DFT results

According to r²SCAN+rVV10, Si(110) with one H on every top Si atom after H→Br exchange of 0.8 per nm² (in-plane supercell area: 1.25 nm2) (remark: from a provisional projection) has an average Br–Si ICOHP of added Br bonded to 1 Si of -5.91 eV and an average Br–Si ICOBI of added Br atoms coordinated to 1 Si of 0.87.